Calculated properties

| Crystal | Case | Functional | Remark | Free energy of the product complex with respect to the isolated reactants at 25 °C [kJ/mol] |
|---|---|---|---|---|
| the aqueous cleavage of the Si-O bond of Si(OH)3-OSi(OH)2F (a cluster model of SiO2) by HF | 3 further explicit waters, etchant at 1 mol/L, associative path | r2SCAN-D4/SMD//B3LYP-D4 | this method missed its lab check | -2.4 |
| the aqueous cleavage of the Si-Si bond of SiF3-SiH2CH3 (a cluster model of carbon-doped silicon) by water | 3 further explicit waters, in pure water, associative path | ωB97M-V/SMD//B3LYP-D4 | this method missed its lab check; a structure keeps a stray imaginary mode | -95.1 |
| reaction of H3O⁺(aq) with the SiO2 model cluster Si(OH)F2-OSiH3 that hydrolyzes the Si–O bond | 1 extra explicit H2O, etchant concentration 1 mol/L, stepwise via adduct | PBE0-D3(BJ)/SMD//B3LYP-D4 | this method missed its lab check; with so few waters the separated reactants lie too high, so the etchant seems too reactive | 47.9 |
| Si–Si bond cleavage in the silicon cluster model SiF3-SiF3 by OH⁻ in aqueous solution | associative pathway, 3 additional explicit waters, etchant concentration 1 mol/L | PBE0-D3(BJ)/SMD//B3LYP-D4 | this method missed its lab check | -191.4 |
| cleavage of the Si–Ge bond by HF in water for the SiH2(GeH3)-GeH3 cluster model of SiGe | 1 extra explicit H2O, etchant concentration 1 mol/L, stepwise via adduct | ωB97M-V/C-PCM//B3LYP-D4 | this method missed its lab check; a structure keeps a stray imaginary mode | -45.8 |
| HCl-induced Y–O bond scission in Y(OH)2(H2O)-OSi(OH)3 (a cluster representing yttrium silicate) in water | microsolvated by 3 additional H2O, c(preassociated etchant) = 1 mol/L, entering ligand first adds to the metal center | LC-ωPBE-D3(BJ)/SMD//B3LYP-D4 | this method missed its lab check; includes the metal's uptake of water; the metal may hold too few waters; forms with a further bridge, which can be much lower, were left out | -87.5 |
| Si–Si bond scission by aqueous HF2⁻ in Si(OH)3-Si(SiH3)2GeH3 (SiGe cluster model) | associative pathway, 3 additional explicit waters, etchant concentration 1 mol/L | r2SCAN-D4/SMD//B3LYP-D4 | this method missed its lab check | -98.8 |
| silicon–carbon bond scission by the HF2⁻ ion in water for SiC or SiCO modeled as the cluster SiF3-CH2Si(OH)3 | associative pathway, 3 additional explicit waters, etchant concentration 1 mol/L | ωB97M-V/C-PCM//B3LYP-D4 | this method missed its lab check | -141.2 |
| Ge(OH)F2-OSiH3 + HF2⁻ reaction (aqueous, Ge-O cleavage, SiGe oxide cluster model) | associative pathway, 3 additional explicit waters, etchant concentration 1 mol/L | LC-ωPBE-D3(BJ)/SMD//B3LYP-D4 | this method missed its lab check | -40.1 |
| aqueous cleavage of the Si-H bond of SiH2(NH2)-H (a cluster model of hydrogen-rich nitride or polysilazane) by HF | associative pathway, 3 additional explicit waters, etchant concentration 1 mol/L | PBE0-D3(BJ)/SMD//B3LYP-D4 | this method missed its lab check | -114.1 |
| Si-O bond cleavage in Si(OH)3-OH by H3PO4 in aqueous solution | associative pathway, 6 additional explicit waters, etchant concentration 1 mol/L | LC-ωPBE-D3(BJ)/SMD//B3LYP-D4 | this method missed its lab check | 16.6 |
| Si(OH)3-NHSiH3 + H2O reaction in aqueous solution (Si–N cleavage, silicon nitride cluster model) | 4 additional explicit water molecules, pure water, associative mechanism | ωB97M-V/C-PCM//B3LYP-D4 | this method missed its lab check | -15.4 |
| OH⁻-mediated Ge–Si bond scission in the SiGe model cluster Ge(SiH3)(OH)2-SiH3 in water | associative pathway, 4 additional explicit waters, etchant concentration 1 mol/L | LC-ωPBE-D3(BJ)/SMD//B3LYP-D4 | this method missed its lab check | -9.2 |
| the aqueous cleavage of the Si-O bond of SiF-O at a corner of the prism Si6O9, on the edge between its two triangles, whose other corners bear H (a cluster model of SiO2) by water (helped by H3PO4) | 3 further explicit waters, etchant at 1 mol/L, associative path | ωB97M-V/SMD//B3LYP-D4 | this method missed its lab check | 20.0 |
| Si-Ge bond oxidation in an aqueous medium with H2SO5 as the oxidizing agent (SiGe represented by a SiH(GeH3)(OH)-GeH3 cluster) | 3 extra explicit H2O, preassociated etchant at 1 mol/L, multistep oxidation | PBE0-D3(BJ)/SMD//B3LYP-D4 | this method missed its lab check | -433.3 |
| rupture of the Si–N linkage of Si(OH)3–NHSiH3 (a molecular model of silicon nitride) on reaction with the F⁻ ion in water | associative pathway, 6 additional explicit waters, etchant concentration 1 mol/L | LC-ωPBE-D3(BJ)/SMD//B3LYP-D4 | this method missed its lab check | -8.6 |
| cleavage of the Si–O bond by HF in water for the SiF3-OSiH3 cluster model of SiO2 | associative pathway, 4 additional explicit waters, etchant concentration 1 mol/L | ωB97M-V/SMD//B3LYP-D4 | this method missed its lab check | -7.5 |
| Si–O bond cleavage in Si(OH)3-OSi(OH)3 (SiO2 cluster model) by two HF molecules in aqueous solution | with 3 extra water molecules treated explicitly, 1 mol L⁻¹ preassembled etchant, via an associative pathway | ωB97M-V/C-PCM//B3LYP-D4 | this method missed its lab check | 9.1 |
| NH2O⁻-mediated Si–Ge bond scission in the SiGe model cluster SiH(OH)2-GeH3 in water | associative pathway, 3 additional explicit waters, etchant concentration 1 mol/L | r2SCAN-D4/SMD//B3LYP-D4 | this method missed its lab check | -105.4 |
| In-P bond oxidation in an aqueous medium with H2O2 as the oxidizing agent (InP represented by an In(OH)2(H2O)-PH2 cluster) | 4 additional explicit water molecules, 1 M etchant, stepwise oxidation | PBE0-D3(BJ)/SMD//B3LYP-D4 | this method missed its lab check; includes the metal's uptake of water; the metal may hold too few waters | -435.6 |
| the aqueous cleavage of the In-O bond of In(OH)2(H2O)-OGa(OH)2(H2O) (a cluster model of an oxide of In, Ga, Zn or Sn, such as IGZO or ITO) by HF | 3 further explicit waters, etchant at 1 mol/L, a path on which the metal first binds the new group | ωB97M-V/SMD//B3LYP-D4 | this method missed its lab check; includes the metal's uptake of water; the metal may hold too few waters; forms with a further bridge, which can be much lower, were left out | -61.4 |
| the aqueous cleavage of the Si-N bond of Si(NHSiH3)2(NH2)-NH2 (a cluster model of silicon nitride) by two HF | 3 further explicit waters, etchant at 1 mol/L, its parts already together, associative path | LC-ωPBE-D3(BJ)/SMD//B3LYP-D4 | this method missed its lab check | -108.2 |
| aqueous cleavage of the Ge-Ge bond of Ge(OH)2-Ge on an edge of a ten-atom cage cut from germanium and capped with H, as on a (100) face (a cluster model of germanium) by HF2⁻ | associative pathway, 3 additional explicit waters, etchant concentration 1 mol/L | LC-ωPBE-D3(BJ)/SMD//B3LYP-D4 | this method missed its lab check | 29.8 |
| oxidative attack of peracetic acid on the Si–Ge bond of Si(GeH3)(SiH3)(OH)–GeH3 (a cluster mimicking SiGe) in aqueous medium | 3 additional explicit water molecules, 1 M etchant, stepwise oxidation | ωB97M-V/SMD//B3LYP-D4 | this method missed its lab check; a structure keeps a stray imaginary mode | -431.5 |
| the aqueous cleavage of the Si-N bond of Si(CH2SiH3)(OH)2-NHSiH3 (a cluster model of SiCN) by OH⁻ with N(CH3)4⁺ | 3 further explicit waters, etchant at 1 mol/L, its parts already together, associative path | ωB97M-V/SMD//B3LYP-D4 | this method missed its lab check | -36.6 |
| Si–O bond cleavage in SiH2(OSiH3)–OSiH3 (HSQ cluster model) by H3PO4 in aqueous solution | associative pathway, 3 additional explicit waters, etchant concentration 1 mol/L | ωB97M-V/C-PCM//B3LYP-D4 | this method missed its lab check | 27.7 |
| oxidative attack of peracetic acid on the Si–Ge bond of SiF3–Ge(GeH3)3 (a cluster mimicking SiGe) in aqueous medium | 3 additional explicit water molecules, 1 M etchant, stepwise oxidation | r2SCAN-D4/SMD//B3LYP-D4 | this method missed its lab check | -431.4 |
| In-O bond cleavage of the In(OH)2(H2O)-OGa(OH)2(H2O) cluster for an oxide of In, Ga, Zn or Sn such as IGZO or ITO, by HF2⁻ anion in aqueous solution | plus 3 explicit H2O, etchant conc. 1 M, route beginning with attachment of the incoming group to the metal | r2SCAN-D4/SMD//B3LYP-D4 | this method missed its lab check; includes the metal's uptake of water; the metal may hold too few waters; forms with a further bridge, which can be much lower, were left out | -69.2 |
| hydrolysis of the Si–O bond in the SiO2 cluster model SiF3-OSiH3 by H2O in aqueous solution | no further explicit waters, etchant at 1 mol/L, associative path | r2SCAN-D4/SMD//B3LYP-D4 | this method missed its lab check | 17.1 |
| aqueous-phase Si-O bond-breaking reaction between the H2F3⁻ anion and Si(OH)F2-OH | associative pathway, 3 additional explicit waters, etchant concentration 1 mol/L | PBE0-D3(BJ)/SMD//B3LYP-D4 | this method missed its lab check | -41.9 |
| NH2O⁻-mediated Si–Ge bond scission in the SiGe model cluster Si(OH)3-GeH3 in water | associative pathway, 3 additional explicit waters, etchant concentration 1 mol/L | r2SCAN-D4/SMD//B3LYP-D4 | this method missed its lab check | -101.8 |
| reaction of Si(OH)3-OPO(OH)2 (phosphosilicate glass model cluster) with H3PO4 in water to break the Si–O bond | associative pathway, 3 additional explicit waters, etchant concentration 1 mol/L | PBE0-D3(BJ)/SMD//B3LYP-D4 | this method missed its lab check | -27.3 |